First-principles data

Pb$_3$Sr$_7$N$_2$ [I4/mmm] by r²SCAN => bulk modulus 35 GPa
SnRh$_2$Ba$_2$ [C2/c] by r²SCAN => shear modulus G 19 GPa, E 52 GPa
Ho2PdO4 [Cmce] by r²SCAN => E$_f$ -2.98 eV/atom
RhY$_{11}$F$_{36}$ [P1] by HSE => calculated bandgap energy 3.95 eV
Ga$_7$ScAg$_{16}$B$_8$S$_{32}$ [I$\bar{4}$] by r²SCANh => E$_f$ -0.55 eV/atom
Bi$_2$PbSe$_4$ [R$\bar{3}$m] by r²SCAN+rVV10 => mass density 7.70 g/cc, atomization energy per atom 3.22 eV/atom
Mg3Zn3Ga8 [Immm] by r²SCAN => magnetic moment per atom 0.00 μB per atom
ZnGaAlO4 [Imma] by HSE (remark: or more) => smallest HSE06-calculated vertical energy difference between the electron band and the next band near the CB edge 3 eV
TaSc$_3$N$_4$ [Cmmm] by r²SCAN+rVV10 => magnetic moment per atom 0.00 μB per atom
Ga$_8$SbAs$_7$ [F$\bar{4}$3m] by r²SCAN+rVV10 => E$_f$ -0.39 eV/atom
MnZr$_{15}$Si$_{16}$ [C2] by DFT-LDA => E$_f$ -0.92 eV/atom
Sc$_2$BC$_2$ [I4/mmm] by a learned potential, Reuss's bound at 300 K, on a structure that the potential relaxed and DFT didn't => MLIP-predicted bulk modulus (Reuss average) at room temperature 147.1 GPa
Ba4Ge2Te5Se3 [P1] by r²SCAN => calculated bandgap energy 1.11 eV
MgLa$_2$O$_2$Se$_2$ [P$\bar{4}$m2] by DD-RSH-CAM with spin-orbit coupling => calculated DD-RSH-CAM direct–fundamental gap difference E$_g$,dir − E$_g$ 0.00 eV
Rh$_2$Sc$_3$Y$_2$(101) slab [C2/m] by r²SCAN => work function φ 3.34 eV
CaGeSe$_2$ [Pnma] by r²SCAN+rVV10 => calculated bandgap energy 1.30 eV
ZrBe8Sn7As12P4 [P1], (110) surface by r²SCAN (remark: may be polar) => surface formation energy 0.94 J/m2
In$_5$Ba$_3$Li$_2$ [P4/mbm] by r²SCAN => magnetic moment per atom 0.00 μB per atom
CuSr$_2$F$_6$(510) slab [Cmce] by HSE06, as a correction to r²SCAN+rVV10 => IP (HSE06) 7.78 eV, depth of the HSE06 conduction band edge below the vacuum level at the most stable surface 3.27 eV
Ga$_{16}$Mg$_8$Si$_8$SbAs$_{31}$ [Cm] by r²SCANh => E$_f$ -0.43 eV/atom
α-SnS [Pnma] by r²SCAN+rVV10 => E$_f$ -0.52 eV/atom [experiment: formation enthalpy = -24.3 kcal/mol (298 K)]
CuTeSe [P2$_1$3] by r²SCAN+rVV10 => mass density 7.01 g/cc, ΔE vs. competing phases 47 meV atom⁻¹, atomization energy per atom 3.19 eV/atom, DOS(E$_F$) 0.66 per eV per atom
hcp hafnium(10$\bar{1}$2) slab [P6$_3$/mmc] by r²SCAN => work function φ 3.64 eV [experiment: Hf (P63/mmc): work function = 3.9 eV (commercially pure, 0.2-3% Zr)]
In$_2$Cd$_9$Ba$_3$ [Immm] by r²SCAN => mass density 6.94 g/cc, ΔE vs. competing phases 37 meV atom⁻¹, atomization energy per atom 1.80 eV/atom, DOS(E$_F$) 0.54 per eV per atom